Computed values

Crystal & System & Theory & Remark & Apparent barrier (transition state vs. separated reactants) [eV] & Activation barrier relative to the adsorbed state [eV] \\
\hline
bare Mo(110) slab & reaction [C2H5O]* + Mo(cht)(CO)3 → [C2H5O]Mo(cht)(CO)2* + CO (Mo(cht)(CO)3 = tricarbonyl(cycloheptatriene)molybdenum) at a full inhibitor layer of ethanol (bound by EtOH → C2H5O* + ½ H2; 5.9 per nm²), simulation cell cross-section 1.54 nm² & rev-vdW-DF2//r²SCAN+rVV10 & not checked against measurements; from a constrained structure, not a true saddle; the constraint may raise the top & 2.08 & 2.60 \\